{"formula": "KSb₃Te₂", "sg": "P3̄m1, no. 164", "xc": "DFT (r2SCAN)", "net magnetic moment [μB per atom]": 0.00}
{"formula": "MgCd₃Se₄", "sg": "P4̄3m, no. 215", "xc": "rev-vdW-DF2", "net magnetic moment [μB per atom]": 0.00}
{"formula": "Tl₂PdBr₃F", "sg": "Amm2, no. 38", "xc": "r²SCAN+rVV10", "net magnetic moment [μB per atom]": 0.00}
{"formula": "Ba₂SrZr₂O₇", "sg": "I4/mmm, no. 139", "xc": "DFT (r2SCAN)", "net magnetic moment [μB per atom]": 0.00}